First-principles data

Our DFT code (PBE-D4) gives [Ni(SnF$_{6}$)(pyrazine)2]_n a pore-limiting diameter of 3.00 Å, a binding energy E$_{b}$ of adsorbed CO$_{2}$ of 58.3 kJ/mol, a binding energy E$_{b}$ of adsorbed C$_{2}$H$_{2}$ of 58.3 kJ/mol and a xenon binding strength of 35.8 kJ/mol.

r2SCAN-D4 geometry with van der Waals radii predicts that Zn(aminopyrazine)(pyrazine)SiF6 at +0.6% strain has a pore-limiting diameter of 3.08 Å.

VASP (PBE-D3) gives Cd(fluoropyrazine)(pyrazine)TaOF5 a pore-limiting diameter of 3.73 Å, a binding energy E$_{b}$ of adsorbed CO$_{2}$ of 44.4 kJ/mol and a binding energy E$_{b}$ of adsorbed C$_{2}$H$_{2}$ of 49.4 kJ/mol.

Our DFT code (PBE-D4) gives Zn(pyz)2(SiF$_{6}$) under −0.25% strain a pore-limiting diameter of 3.49 Å, a binding energy E$_{b}$ of adsorbed CO$_{2}$ of 48.1 kJ/mol, a binding energy E$_{b}$ of adsorbed C$_{2}$H$_{2}$ of 52.2 kJ/mol and a xenon binding strength of 35.2 kJ/mol.

VASP (PBE-D3) gives Zn(triazine)2SiF6 a pore-limiting diameter of 3.14 Å, a binding energy E$_{b}$ of adsorbed CO$_{2}$ of 55.6 kJ/mol, a binding energy E$_{b}$ of adsorbed C$_{2}$H$_{2}$ of 57.0 kJ/mol and a xenon binding strength of 32.9 kJ/mol.

Our DFT code (rVV10) predicts that Mg(pyz)2(SiF$_{6}$) under +1.25% strain has a pore-limiting diameter of 3.65 Å, a binding energy E$_{b}$ of adsorbed CO$_{2}$ of 48.4 kJ/mol and a binding energy E$_{b}$ of adsorbed C$_{2}$H$_{2}$ of 53.6 kJ/mol.